Simulation summary

With LDA on r²SCAN+rVV10 geometries, we obtain for a free-standing (001) film of 6 cation layers cut from polar orthorhombic (Pca21) Hf0.5Zr0.5O2 (polar axis c, Hf and Zr in alternate planes, with 4 H2O taken up on each face per 26 Å² cell, faces named by its polarization as cut) (remark: not checked against measurements; the film left that phase as it relaxed, and what it became depends on the search) a slab energy in excess of the bulk crystal and free H2O at 0 K, divided by the total area of both surfaces of -1.770 J/m2 and a relative energy (references: bulk monoclinic P21/c and free H2O, 0 K) of -443.0 meV per cation.
Calculations on a cubic-derived (Fm-3m) HfO2 (111) film with 5 layers of metal ions and vacuum on both sides (with 2 adsorbed H2O per face in a 44 Å² surface unit cell) with r²SCAN+rVV10 (remark: not checked against measurements; the film left that phase as it relaxed, and what it became depends on the search) yield a slab energy in excess of the bulk crystal and free H2O at 0 K, divided by the total area of both surfaces of 0.114 J/m2 and a relative energy (references: bulk monoclinic P21/c and free H2O, 0 K) of 234.4 meV per cation.